PBEsol gives CuFe$_3$PtNi (#6) an average DOS within approximately ±0.2 eV of the Fermi level of 0.886 states/eV per atom, a spin polarization ratio near the Fermi energy of -54.40 % and a maximum spin magnetic moment on a single atom of 2.606 Bohr magnetons. HSE06 predicts that AuNi$_2$InSn$_4$ (#164) (+1% (11$\bar{2}$0) biaxial strain, out-of-plane dimension fixed) has an average DOS within approximately ±0.2 eV of the Fermi level of 0.367 states/eV per atom, a total energy per atom referenced to zero strain of 2.634 meV per atom and an average in-plane stress (σ$_{xx}$ + σ$_{yy}$)/2 (tensile > 0) of 1.944 GPa. r2SCAN predicts that Ta$_2$Ag (#69) has an average DOS within approximately ±0.2 eV of the Fermi level of 0.629 states/eV per atom and an average electron speed at the Fermi level of 4.662 10⁵ m/s. r2SCAN gives NiAgAl$_2$ (#225) an average DOS within approximately ±0.2 eV of the Fermi level of 0.220 states/eV per atom and an average electron speed at the Fermi level of 11.26 10⁵ m/s. SCAN predicts that CeCu₂Si₂ (I4/mmm, no. 139) has an average DOS within approximately ±0.2 eV of the Fermi level of 0.949 states/eV per atom. PBEsol gives LuZrBi (#129) an average DOS within approximately ±0.2 eV of the Fermi level of 0.837 states/eV per atom, an isotropic shear modulus μ (Hill approximation) of 30.87 GPa, a VRH-averaged elastic modulus E of 82.42 GPa, a c$_{11}$ of 97.38 GPa, a c$_{12}$ of 74.01 GPa and a c$_{13}$ of 65.46 GPa. PBEsol predicts that La$_3$FeSn (#99) has an average DOS within approximately ±0.2 eV of the Fermi level of 0.525 states/eV per atom. r2SCAN predicts that PtPd5 (P-62m) has an average DOS within approximately ±0.2 eV of the Fermi level of 2.134 states/eV per atom. MVS predicts that Sc$_5$Pt$_4$Sn (#123) (uniaxial ε_[100] = +2.4%, ε$_⊥$ = 0) has an average DOS within approximately ±0.2 eV of the Fermi level of 0.593 states/eV per atom. r2SCAN gives Si$_2$SnGe (#12) (remark: doubtful: a label or description may not fit the structure that was computed) an average DOS within approximately ±0.2 eV of the Fermi level of 0.453 states/eV per atom. PBEsol predicts that Fe$_6$AlSi (#166) has an average DOS within approximately ±0.2 eV of the Fermi level of 0.921 states/eV per atom, a spin polarization ratio near the Fermi energy of -5.83 % and a maximum spin magnetic moment on a single atom of 2.365 Bohr magnetons. PBEsol predicts that Hf$_3$CdC (#63) has an average DOS within approximately ±0.2 eV of the Fermi level of 0.594 states/eV per atom.